Simulation summary

We ran mBEEF on Al5N4As in Cm and found that its DOS within ~0.4 eV of E_F is 0.094 states/eV per atom. When W4VCN4 in P3m1 is calculated with HSE06, the DOS within ~0.4 eV of E_F is 0.336 states/eV per atom. When Mo3ReS6Se2 in Imm2 is calculated with LDA, the DOS within ~0.4 eV of E_F is 0.288 states/eV per atom. When a lead atom occupying a palladium lattice site (Pb(Pd)) in PdTiGe in P-62m (1 out of 9) is calculated with HSE06, the DOS within ~0.4 eV of E_F is 0.473 states/eV per atom.